First-principles data

FeIn3Al8Sb12 in P1, element: Fe by r2SCAN+rVV10, contact part -> Fermi contact field at the iron nucleus 3.1 T
wolframite-type InVO4 in P2/c, (110) surface by r²SCAN -> surface energy σ 0.94 J/m2
Li₄Zr₃S₈ in R3̄m, neutral sulfur vacancy by r²SCAN -> vacancy-induced change in total magnetic moment 1.07 Bohr magnetons
LaAu₃(101̄0) surface in P6₃/mmc by r²SCAN -> r2SCAN-calculated hydrogen adsorption energy ΔE_H -0.123 eV, r2SCAN Ead(CO) -0.58 eV, r2SCAN adsorption energy of H relative to that of CO 0.46 eV
ScNi(111) surface in Pm3̄m, spin-unpolarized by r²SCAN -> surface energy σ 1.66 J/m2
ScCu4In in F-43m by r²SCAN -> magnetization M 0.00 Bohr magnetons per atom
ordered CuAlTe₀.₀₆₂₅SeS₀.₉₃₇₅(011) surface in C2 by r²SCAN -> surface energy σ 0.52 J/m2
MgHfF6 in Fm-3m by r²SCAN -> formation energy per atom -4.00 eV atom⁻¹